At the LAK on r2SCAN geometries level, F-43m BP with [Se_P] = 1.3×10²¹ cm⁻³ (3.12% of P sites) (regularly spaced neutral dopants, constrained to the pristine r2SCAN cell, no SO coupling) (remark: the same calculation in HSE06 missed its lab check) shows a calculated energy gap change due to doping, between the band edges of host character of -0.021 eV. According to LAK on r2SCAN geometries, Si-substituted Zn2SnO4 (P4122) (6.25% Sn-site substitution, [Si] = 7.7×10²⁰ cm⁻³) (regularly spaced neutral dopants, constrained to the pristine r2SCAN cell, no SO coupling) (remark: the same calculation in HSE06 missed its lab check; other states lie between the host-like edges) has a calculated energy gap change due to doping, between the band edges of host character of -0.009 eV.